Computed values

Sn3HfSe2S6, two-dimensional crystal by DFT-PBE (remark: doubtful: the cell and its end members may not have kept one structure) => enthalpy of mixing from the two-dimensional end members Sn2SeS3 and Hf2SeS3 of the same structure type 33.34 meV/atom